r2SCAN meta-GGA run on trigonal Ir2SrP2 (10-11) surface (P3_221, #154) (remark: may be polar) finished: specific surface energy = 1.37 J m⁻²
HSE06 hybrid DFT run on BeZnAsI (Pna21) finished: calculated band gap = 3.03 eV
r2SCAN meta-GGA run on MgHf2ON2 (P4/nmm) finished: net magnetic moment μ = 0.00 μB per atom
r2SCAN meta-GGA run on Li24MgZn7P4 (P3m1) finished: heat of formation = -0.40 eV atom⁻¹
r2SCAN meta-GGA run on AlB2-type LuB2 (11-22) surface finished: workfunction = 3.39 eV
r2SCAN meta-GGA run on tetragonal TaTi4Ge3 (I4/mcm, #140) finished: heat of formation = -0.66 eV atom⁻¹
r2SCAN meta-GGA run on monoclinic LiCa3ZnP3O12 (111) surface (Cc, #9) finished: specific surface energy = 0.74 J m⁻²
r2SCAN+rVV10 run on trigonal V7CH3Se14 (P3, #143) finished: energy per unit area required to peel a layer from the bulk = 13.4 meV Å⁻²
r2SCAN+U run on orthorhombic Cr8Al7YSb8O48 (Cmm2, #35) finished: bulk modulus = 228 GPa
r2SCAN meta-GGA run on tetragonal Sn2Bi2O7 (P4_12_12, #92) finished: net magnetic moment μ = 0.00 μB per atom
r2SCAN meta-GGA run on orthorhombic NaCsSiAs2 (001) surface (Fddd, #70) finished: specific surface energy = 0.21 J m⁻²
r2SCAN meta-GGA run on trigonal NiWP8 (0001) surface (P-31c, #163), non-spin-polarized finished: workfunction = 4.68 eV
r2SCAN+rVV10 run on Ca4HfP2Se3 (R-3m) finished: shear modulus μ = 48 GPa, Young's modulus = 116 GPa
HSE06 with spin-orbit coupling where it matters, at 300 K run on orthorhombic Al2CdTe4 (Pmn2_1, #31), carriers: electrons finished: HSE06 electron DOS mass = 0.43 mₑ
r2SCAN+rVV10 run on hexagonal SnZnRu2 (0001) surface (P6_3/mmc, #194) finished: specific surface energy = 1.66 J m⁻²
HSE06 hybrid DFT run on GaSbO4 (P21/c) finished: calculated minimum direct energy gap = 3.16 eV
r2SCAN+rVV10 run on orthorhombic MgCsSiTe3 (Pbcn, #60) finished: average volume per atom = 37.0 A^3/atom
r2SCAN meta-GGA run on cubic InPt4La (F-43m, #216) finished: bulk modulus = 162 GPa
r2SCAN+rVV10 run on trigonal Bi4Sn2Pt3Rh3 (P-3m1, #164) finished: average volume per atom = 20.8 A^3/atom
HSE06 hybrid DFT run on SnVO4 (C2/c) finished: calculated minimum direct energy gap = 3.82 eV, calculated energy gap including spin-orbit interaction = 3.62 eV
a learned potential, on slabs that it relaxed and DFT didn't run on hexagonal Si4O7Te (P-62c, #190) finished: Wulff-averaged surface energy from slabs optimized by a machine learning interatomic potential without DFT relaxation = 0.81 J m⁻², area fraction of the dominant facet family in the Wulff shape (MLIP-relaxed slabs, no DFT relaxation) = 77 %, flatness of the equilibrium crystal shape from slabs relaxed with a machine-learning potential rather than DFT = 1, elongation of the Wulff construction from slabs optimized with a machine learning interatomic potential but not with DFT = 2.51, ECS sphericity from MLFF-relaxed slabs without DFT relaxation = 0.83
r2SCAN+rVV10 run on orthorhombic NbRbSe2 (Pnma, #62) finished: average volume per atom = 28.1 A^3/atom
r2SCAN meta-GGA run on rock-salt ZrN (Fm-3m), (100) surface finished: workfunction = 2.10 eV [experimental value: ZrN (Fm-3m): work function = 3.9 eV]
r2SCAN meta-GGA run on triclinic V5Cr2Al4GaO18 (001) surface (P-1, #2) finished: specific surface energy = 1.41 J m⁻²
HSEsol run on triclinic Sc12Sr5TeSe24 (P1, #1) finished: net magnetic moment μ = 0.00 μB per atom
r2SCAN+rVV10 run on tetragonal InZn3LiS5 (I-4, #82) finished: shear modulus μ = 27 GPa, Young's modulus = 70 GPa
r2SCAN+rVV10 run on trigonal Bi2HfSc (P-3m1, #164) finished: bulk modulus = 77 GPa
rev-vdW-DF2 run on orthorhombic Cu2Ga4N2H6Se7 (Imm2, #44) finished: average volume per atom = 17.7 A^3/atom
r2SCAN meta-GGA run on cubic GaAgY2 (Fm-3m, #225) finished: bulk modulus = 73 GPa
r2SCAN+rVV10 run on tetragonal SiTe4O4F20 (I-4, #82) finished: calculated band gap = 4.73 eV
PET-MAD run on orthorhombic NiB (010) surface (Cmcm, #63) finished: ΔE_ads of undissociated H2 (relaxed and computed with an ML potential) = -0.10 eV
r2SCAN meta-GGA run on tetragonal TiGa2RbSbO8 (P4_2/m, #84) finished: volumetric mass density = 5.56 g/cm^3, decomposition energy ΔEd (compound minus competing phases) = 18 meV atom⁻¹, atomization energy per atom = 5.03 eV atom⁻¹